Calculated properties

* CaCdAsH [P6$_3$mc, No. 186], +0.5% [11$\bar{2}$0] uniaxial strain: GAM lowest optical phonon at the zone centre (negative if imaginary) 52.83 cm⁻¹
* CaLuRh$_2$ [P4/mmm, No. 123]: PET-OMat-S (machine-learned potential) lowest optical phonon at the zone centre (negative if imaginary) 94.56 cm⁻¹
* Rb$_2$CsKAg$_4$S$_4$ [C2/m, No. 12], (100) biaxial strain, ε$_∥$ = +2%, ε$_⊥$ = 0: r²SCAN lowest optical phonon at the zone centre (negative if imaginary) 44.53 cm⁻¹
* YAlOSe$_2$ [P4/nmm, No. 129]: r²SCAN lowest optical phonon at the zone centre (negative if imaginary) -144.5 cm⁻¹